| Formula | Space group | Case | Method | Remark | Result |
|---|---|---|---|---|---|
| Rh3H8 | Cmmm | - | r²SCAN | - | D_calc 5.63 g cm⁻³; formation energy ΔEcp relative to the most competing phases 214 meV per atom; atomization energy per atom 3.00 eV/atom; electronic density of states at the Fermi level N(EF) 0.25 per eV per atom |
| PbMn4Fe3O12 | #204 | - | r²SCAN | - | magnetization M 0.00 Bohr magnetons per atom |
| B2SO6 | #122 | - | PBE0 | - | calculated Eg (direct) 9.41 eV; D_calc 2.77 g cm⁻³ |
| ordered Cs0.5Li2.5TeCl | #21 | - | PBE | - | average volume per atom 26.4 Å³/atom |
| scheelite-type LiBiF4 | - | gap: HSE06, wavelength: 589, thickness: 500 | r2SCAN with independent particles and HSE06's gap, where absorption reaches 1 per μm | by direct transitions alone, 0.26 eV above the indirect gap | photon energy at α = 1 × 10⁴ cm⁻¹ 6.53 eV |
| CsRh4P12 | #204 | - | PBE | - | magnetization M 0.00 Bohr magnetons per atom |
| KYBe4N4 | #125 | - | r2SCAN+rVV10 | - | calculated band gap Eg 2.62 eV |
| CaMgCo2Ni2 | #44 | - | r²SCAN | - | formation energy per atom -0.02 eV/atom |
| Mn2TiVO6 | P1 | - | r2SCAN+U | - | average volume per atom 10.8 Å³/atom |
| CoVMoO7 | #2 | - | r2SCAN+U | - | average volume per atom 13.1 Å³/atom |
| Rb3InV2O8 | #164 | gap: HSE06, wavelength: 589, thickness: 500 | r2SCAN with independent particles and HSE06's gap, at long wavelengths | - | index of refraction n(λ → ∞) at the independent-particle level 1.84; Δn(ω→0) in the IPA 0.049 |
| ScHf2Nb2N4 | #166 | - | r²SCAN | - | G 99.3 GPa; elastic modulus (E) 263 GPa |